DFT results

Crystal	Symmetry	Case	Method	Remark	Isotropic HFCC of magnesium-25 [MHz]	Anisotropic ²⁵Mg hyperfine coupling constant b (A∥ = a + 2b) [MHz]
MgO	Fm-3m	Pd on Mg's site, charge 0, spin 1, about Oh symmetry, nucleus: Mg with 6 O at 2.10 to 2.11 Å, 2.98 Å from the atom with the most spin, mean of 12 alike	r²SCAN on HSE06 geometries	the isotropic part lacks core polarization	0.37	-0.12